At the r2SCAN level, the (100) surface of half-Heusler TiNiSn (F-43m) (ending in half a plane of Ni over TiSn) shows a vacuum work function of 3.86 eV.
According to r2SCAN, a FeHfSi2(010) slab (Immm) (top layer HfSi3 (out of HfSi4), then Si) has a vacuum work function of 4.50 eV.
At the r2SCAN level, the (10-10) surface of Mg2In (P-62m) (ending in Mg over In, Mg and Mg2In) shows a vacuum work function of 3.93 eV.
According to r2SCAN, a C15 Pd2Sr(110) slab (top layer half a layer of Pd, then SrPd) has a vacuum work function of 3.43 eV.
According to r2SCAN, a CdCu2GeSe3S(010) slab (Cm) (top layer half a layer of CuSe, then CuSe) has a vacuum work function of 5.52 eV.
At the r2SCAN level, the (110) surface of LaNi4Rh (Cmmm) (ending in LaNi over Ni) shows a vacuum work function of 3.15 eV.
At the r2SCAN level, a Rh2LaP2(001) slab (P4/nmm) (top layer half a layer of P, then 2 Rh) shows a vacuum work function of 4.79 eV.
At the r2SCAN level, the (0001) surface of Mn5Si3-type Zr5Si3 (P63/mcm) (ending in half a plane of Zr over Zr3Si3) shows a vacuum work function of 3.24 eV.
At the r2SCAN level, a Zn3AgSr4(001) slab (Pmm2) (top layer Sr, then Zn, Zn, Sr, Sr and Ag) shows a vacuum work function of 2.40 eV.
At the r2SCAN level, a Ga3PtNb2(10-11) slab (P6_3/mmc) (top layer half a layer of Pt, then 2 Ga) shows a vacuum work function of 4.39 eV.
At the r2SCAN level, a Ti4AlN3 MAX phase(10-11) slab (top layer AlTi, then N) shows a vacuum work function of 4.26 eV.
According to r2SCAN, the (001) surface of Cr5B2P (I4/mcm) (ending in half a plane of P over 2 Cr) has a vacuum work function of 4.64 eV.